Calculated properties

Li8TeS3 (space group Pm-3m) by PET-OMat-S (machine-learned potential) => transverse acoustic velocity vT in polycrystalline form 3.418 km/s, Debye temperature from elastic constants 434.2 K
Mn3Co intermetallic (space group P63/mmc, No. 194), molybdenum-for-manganese substitution (Mo_Mn), sublattice concentration 1/18 by DFT-HSE06 => D(E) averaged from about 0.4 eV below to about 0.4 eV above EF 0.691 states/eV per atom
MnPtSe4 (manganese platinum selenide) (space group C2/m, No. 12) by rVV10 (remark: not the ground state) => volume per atom 21.6 Å³ per atom
InSnBi intermetallic, (100)-cut slab, t ≈ 9 Å, outermost In atoms replaced with Tl by GAM => D(E) averaged from about 0.2 eV below to about 0.2 eV above EF 0.559 states/eV per atom
Co3Zn (space group R-3m), (11-20) surface, 7.5 Å film by SevenNet-l3i5 (machine-learned potential) => surface energy γ 2.05 J/m2
Cu2CdSnS3Se (space group Cm, No. 8), neutral selenium vacancy (V_Se), 32-site supercell by r2SCAN+rVV10 => calculated width of the largest electronic gap close to EF 0.426 eV, calculated HOMO-LUMO gap 0.426 eV
ZnPbSe2 (space group P4/mmm) by DFT-PBEsol => D(E) averaged from about 0.4 eV below to about 0.4 eV above EF 0.231 states/eV per atom, G_VRH 26.84 GPa, isotropic Young's modulus in the Voigt–Reuss–Hill (VRH) scheme 70.01 GPa, formation energy referenced to the Fm-3m phases of PbSe and ZnSe 162.8 meV/atom, Poisson's ratio νH in the Hill approximation 0.304, speed of sound (longitudinal, polycrystalline) 3.566 km/s
Ba6SSe3Te2 (space group C2/m, No. 12), neutral barium vacancy (V_Ba) (next to 2 S, 3 Se and 1 Te), 36-site supercell by DFT-r2SCAN (remark: doubtful: the moment doesn't fit the electron count, so bands are partly filled on this k-mesh) => calculated width of the largest electronic gap close to EF 2.297 eV, calculated HOMO-LUMO gap 0.000 eV